Computed values

Task: estimate the r2SCAN meta-GGA result for SrCaAu4Zn2 in R-3m.
Answer: formation energy -0.6 eV/atom

Q: What does r2SCAN meta-GGA give for LaRhZn in Pnma?
A: The formation energy is -0.7 eV/atom.

Q: What does r2SCAN meta-GGA give for SrB12H12 in P31c?
A: The formation energy is -0.4 eV/atom.

Q: What does r²SCAN+U give for Tl2UI2Br4 in C2/m?
A: The electron density of states mass is 15 m_e, the effective density of conduction states at 300 K is 1.4e+21 per cm³, the distance to the next conduction band of its spin is 0.27 eV, the distance to the conduction bottom of the other spin is 1.00 eV, the hole mass is 4.0 m_e and the hole density of states mass is 4.1 m_e.

Q: What does r²SCAN + spin-orbit coupling give for K2AgCdCl5 in Cmc21?
A: The r2SCAN gap with the coupling is 2.67 eV.

Task: estimate the r2SCAN meta-GGA result for NiPd5Au6 in Immm.
Answer: states at Fermi level with spin-orbit coupling 0.50 per eV per atom

Q: What does r2SCAN meta-GGA give for Ca3Au2Zn2As4 in P-3m1?
A: The colour CIELAB (L*) is 72, the colour CIELAB (a*) is -5, the colour CIELAB (b*) is -1 and the colour CIELAB (C*) is 5.

Task: estimate the r2SCAN meta-GGA result for MgTiAu4 in P4/mmm.
Answer: resistivity times mean free path along worst axis 19.3 ×10⁻¹⁶ Ω m²

Task: estimate the r2SCAN meta-GGA result for Li2Sr4Al2Ta2ON8 in P21/c.
Answer: electron effective mass 0.50 m_e

Q: What does r2SCAN meta-GGA give for AuZn3 in P63/mmc?
A: The formation energy is -0.2 eV/atom.
Experiment gives AuZn3 (Pm-3n) a formation enthalpy of -93.8 kJ/mol (298 K).

Q: What does r²SCAN+rVV10 give for BaAg5Se4 in Immm?
A: The formation energy is -0.5 eV/atom.

Task: estimate the r2SCAN meta-GGA result for Cu3FeSe4 in P-43m.
Answer: magnetisation 0.21 T and spin polarisation at Fermi level 94 %